At the PBEsol level, O3-lithium cobalt oxide (pressure: 1.5 GPa) shows a change in volume of -0.954 %.
At the PBEsol level, delafossite CuInO2 in R-3m (at 3 GPa) shows a change in volume of -2.246 %.